DFT results

* MgP4 (space group P21/c): PBEsol, with HSE06's band energies ambipolar electron-hole mobility 143 cm²/Vs